{"compound": "SrMoO4", "space_group": "P21/m", "method": "r2SCAN meta-GGA", "energy of formation [eV/atom]": -2.69, "experiment": "SrMoO4 (tetragonal, I41/a): formation enthalpy = -1559 kJ/mol"}
{"compound": "ordered Ga₀.₇₅Al₀.₂₅As₀.₅Sb₀.₅", "space_group": "No. 25", "method": "PET-OMat-S (machine-learned potential)", "energy of formation [eV/atom]": -0.23}
{"compound": "CN₃Zr₄", "space_group": "No. 164", "method": "PET-OMat-S (machine-learned potential)", "elastic constant C44 [GPa]": 114.1, "Poisson's ratio (Hill average)": 0.244, "longitudinal speed of sound in a polycrystal [km/s]": 7.681, "transverse speed of sound in a polycrystal [km/s]": 4.470, "elastic Debye temperature [K]": 638.0}
{"compound": "ordered Ni₅Sn₀.₅Si₀.₅", "space_group": "No. 12", "method": "PBEsol+DMFT", "largest lasting moment of a d shell in the paramagnet [μB]": 0.183, "largest instantaneous moment of a d shell [μB]": 1.017, "mass enhancement of the quasiparticles": 1.755}